Computed values

Formula  Space group  Functional  Volume [Å³ per atom]
BiIn2Ag2  P4/mbm  r2SCAN meta-GGA  23.4
K2LiS3C3N3  Pna21  r2SCAN meta-GGA  20.4
Ca6Ni2Bi  Immm  r2SCAN meta-GGA  28.7
AuGe13Si17P  P1  r2SCAN meta-GGA  21.1
NaRhUS3  Cmcm  r2SCAN meta-GGA  20.9
Ni5SnAs2  Immm  r2SCAN meta-GGA  13.4
CsTlTiF6  P312  r2SCAN meta-GGA  22.3
Pu2Cs3Cl7  I4/mmm  r2SCAN+rVV10  35.9
Mn17Sc2  P1  r2SCAN meta-GGA  15.6
Mg2PtSn2  C2/m  r2SCAN meta-GGA  22.0
ZnFe14Cr  Cmmm  r2SCAN meta-GGA  11.9
Mn24Ti5  I-43m  r2SCAN meta-GGA  14.2